DFT results

KMoN$_2$ [C2/c] by r2SCAN+rVV10 => bulk modulus 51 GPa
Ni$_3$Ge$_2$Si [P2$_1$/c] by PBEsol => bulk modulus 164 GPa
Mg$_5$Bi$_2$Te$_2$ [P$\bar{4}$m2] by r2SCAN+rVV10 => shear modulus of elasticity 15 GPa, elastic modulus (E) 40 GPa
Sc$_3$Bi$_2$Br$_2$ [R$\bar{3}$m] by r2SCAN+D4 => bulk modulus 30 GPa